DFT results

ordered Hf2Fe2CuRhAl0.5In1.5 (space group Fmm2), biaxially strained by +1% in the (001) plane, cell otherwise fixed | r²SCAN (remark: doubtful) | net moment 0.20 μB/atom